DFT results

Task: estimate the r2SCAN shifted to the HSE06 gap result for orthorhombic BaMgZnO3 (Cmcm).
Answer: index of refraction for a-polarized light (589 nm) 1.95, index of refraction along b at a wavelength of 589 nm 1.96 and n_c(589 nm) 1.95

Task: estimate the r2SCAN+U shifted to the HSE06 gap result for RaSrCo2O6 (Amm2).
Answer: index of refraction for a-polarized light (589 nm) 2.75, index of refraction along b at a wavelength of 589 nm 2.36 and n_c(589 nm) 2.38

Q: What does r2SCAN+rVV10 shifted to the HSE06 gap give for Cs3Sm2AcSe6 (C2/m)?
A: The refractive index n for 589 nm light polarised normal to (001) is 2.31, the index of refraction along b at a wavelength of 589 nm is 2.41 and the index of refraction for a-polarized light (589 nm) is 2.42.

Q: What does r2SCAN+rVV10 shifted to the HSE06 gap give for monoclinic C5H8NO4Tl (P21)?
A: The index of refraction at 589 nm for light polarized 32° from the c-axis is 1.72, the index of refraction at 47° to the a-axis for a wavelength of 589 nm is 1.76 and the index of refraction along b at a wavelength of 589 nm is 1.78.